- F-terminated α-Al₂O₃(0001) (10.2 F/nm²), ligand transfer F* + Zn(CH3)2 → CH3* + ZnF(CH3), which hands CH3 to a top Al atom (originally bonded to 2 O and 2 F), 1.37 nm² cell: HSE06-D3(BJ)//r²SCAN+rVV10 (remark: not checked against measurements; the starting site has a lower form) adsorption energy E_ads prior to reaction, with negative values for exothermic adsorption -0.67 eV, overall reaction energy, separated reactants to separated products 0.50 eV, energy of the adsorbed product state with respect to the separated reactants -0.61 eV, desorption energy of the volatile product 1.10 eV
- hydroxylated ZrO₂(-111) of the monoclinic phase, with 4.5 bridging OH groups per nm², reaction O-Zr(OMe)3* + H2O → O-Zr(OH)(OMe)2* + MeOH (co-reactant's ligand exchange; following O-H* + Zr(OMe)4 → O-Zr(OMe)3* + MeOH; the grafted Zr is bonded to two O of the surface), 1.33 nm² cell: RPBE//r²SCAN+rVV10 (remark: not checked against measurements) binding energy of the reactant to the surface (negative if bound) -0.47 eV, overall reaction energy ΔE (isolated reactants → isolated products) 0.10 eV, reaction energy from separated reactants to separated products at the most favorable site found -0.09 eV, pre-desorption reaction energy E_rxn (vs. separated reactants) 0.04 eV, E_des of the gas-phase product 0.05 eV
- GaN(10-10), with one NH2 on each top Ga and one H on each top N, reaction NH2* + H2O2 → OOH* + NH3 (surface group's replacement), 0.99 nm² cell: r²SCAN+rVV10 (remark: not checked against measurements) binding energy of the reactant to the surface (negative if bound) -0.91 eV, overall reaction energy ΔE (isolated reactants → isolated products) -0.54 eV, reaction energy from separated reactants to separated products at the most favorable site found -0.81 eV, pre-desorption reaction energy E_rxn (vs. separated reactants) -0.14 eV
- otherwise H-terminated C(110) diamond surface, reaction C2H2(g) → C2H2* (addition to dangling bonds; one C atom bonds to the bare site) at a bare C atom, a neighbouring C bears H, 1.07 nm² cell: r²SCAN+rVV10 (remark: not checked against measurements) binding energy of the reactant to the surface (negative if bound) -0.24 eV, energy of reaction from isolated reactants to product -0.48 eV
- Ge(111) surface with every top-layer Ge atom singly H-terminated, reaction Ge-H* + InMe3 → Ge-InMe2* + CH4 (ligand exchange on a hydrogen-ended surface), 1.25 nm² cell: ωB97M-V//r²SCAN+rVV10 with a CCSD(T) cluster correction (remark: not checked against measurements) E_ads of the unreacted molecule (negative = bound) -0.46 eV, reaction energy ΔE, separated reactants → separated products -1.45 eV, pre-desorption reaction energy, from separated reactants to adsorbed products -1.64 eV, desorption energy of the gas-phase product 0.19 eV
- Si(100)-(2×1), with one H on each dimer atom, reaction Si-H* + AlMeCl2 → Si-AlCl2* + CH4 (ligand exchange on a hydrogen-ended surface), 1.18 nm² cell: HSE06-D3(BJ)//r²SCAN+rVV10 (remark: not checked against measurements) binding energy of the reactant to the surface (negative if bound) -0.80 eV, overall reaction energy ΔE (isolated reactants → isolated products) -0.79 eV, pre-desorption reaction energy E_rxn (vs. separated reactants) -1.00 eV, E_des of the gas-phase product 0.21 eV
- (101) face of α-cristobalite (SiO₂) bearing 4.9 single silanols (≡Si–OH) per square nanometre, reaction Mg-O-H* + Sn(NMe2)4 → Mg-O-Sn(NMe2)3* + HNMe2 (next cycle's ligand exchange; following O-H* + MgCp2 → O-Mg(C5H5)* + CpH and then O-Mg(C5H5)* + H2O → O-Mg(OH)* + CpH; the grafted Mg is bonded to two O and one OH of the surface), 1.63 nm² cell: r²SCAN+rVV10 (remark: not checked against measurements; includes a rearrangement of the surface; the reference surface relaxed to a lower form; the starting fragment isn't quite the equation's) binding energy of the reactant to the surface (negative if bound) -2.13 eV
- β-phase Si₃N₄(0001) at coverages of 6.0 NH₂ nm⁻² and 6.0 NH nm⁻², reaction N-Si(SiCl3)Cl2* + NH2 → N-Si(SiCl3)Cl(NH2)* + Cl (ligand's substitution by a radical; following N-H* + Si2Cl6 → N-Si(SiCl3)Cl2* + HCl; the grafted Si is bonded to one NH of the surface; SiCl3 = trichlorosilyl), 1.50 nm² cell: r²SCAN+rVV10 (remark: not checked against measurements; a state is metallic, and so sensitive to the k-mesh; the surface has already gained unpaired spins) binding energy of the reactant to the surface (negative if bound) -1.34 eV
- clean GaAs(111)A-2×2, reaction Ga(C2H5)3(g) → Ga(C2H5)2* + C2H5* (dissociative adsorption; Ga(C2H5)2 goes to the As atom and C2H5 to the Ga atom) at two bonded surface atoms (bare Ga and bare As), 1.66 nm² cell: HSE06-D3(BJ)//r²SCAN+rVV10 (remark: not checked against measurements) E_ads of the unreacted molecule (negative = bound) -1.09 eV, energy of the product relative to the separated reactants -1.81 eV
- hydroxylated monoclinic HfO₂(-111) surface with terminal and bridging OH densities of 2.3 and 2.3 nm⁻², respectively, reaction Ru(dmbd)(CO)3 → Ru(dmbd)(CO)2* + CO (neutral ligand's displacement; dmbd = 2,3-dimethylbutadiene), 1.31 nm² cell: rev-vdW-DF2//r²SCAN+rVV10 (remark: not checked against measurements) E_ads of the unreacted molecule (negative = bound) -0.78 eV, reaction energy ΔE, separated reactants → separated products 0.49 eV, reaction energy at the most stable site found, from separated reactants to separated products 0.43 eV, pre-desorption reaction energy, from separated reactants to adsorbed products 0.29 eV, desorption energy of the gas-phase product 0.20 eV
- In-adatom-stabilized clean InN(000-1)-(2×2) surface, reaction In(CH3)3(g) → In(CH3)2* + CH3* (dissociative adsorption; In(CH3)2 goes to the N rest atom and CH3 to the In adatom) at an adatom and the nearest rest atom (bare In and bare N), 1.30 nm² cell: r²SCAN+rVV10 (remark: not checked against measurements) E_ads of the unreacted molecule (negative = bound) -2.56 eV, energy of the product relative to the separated reactants -3.35 eV
- anatase TiO₂(001) with a terminal hydroxyl coverage of 4.7 OH/nm², reaction OH* + HCOOH → O2CH* + H2O (surface group's replacement), 1.28 nm² cell: ωB97M-V//r²SCAN+rVV10 (remark: not checked against measurements) E_ads of the unreacted molecule (negative = bound) -0.78 eV, reaction energy ΔE, separated reactants → separated products -0.06 eV, pre-desorption reaction energy, from separated reactants to adsorbed products -0.60 eV, desorption energy of the gas-phase product 0.54 eV
- bixbyite In₂O₃(111) ALD starting surface with 3.4 bridging hydroxyls (OH) per nm², reaction O-H* + Sn(tBu)(NMe2)3 → O-Sn(tBu)(NMe2)2* + HNMe2 (first ligand exchange), 1.78 nm² cell: r²SCAN+rVV10 (remark: not checked against measurements) E_ads of the unreacted molecule (negative = bound) -1.87 eV, reaction energy ΔE, separated reactants → separated products -1.07 eV, reaction energy at the most stable site found, from separated reactants to separated products -2.08 eV, pre-desorption reaction energy, from separated reactants to adsorbed products -1.91 eV, desorption energy of the gas-phase product 0.84 eV